Calculated properties

Crystal & Space group & Case & Functional & Remark & Result \\
\hline
CuCoAl2 & Fm-3m & on the lattice of IrCoAl2 & PBEsol & without LO-TO splitting & maximum zone-center phonon frequency (no LO-TO splitting) 311 cm⁻¹ \\
Al2PAs & R3m & +1% biaxial strain in the (0001) plane & rSCAN & - & V/N 22 A^3/atom \\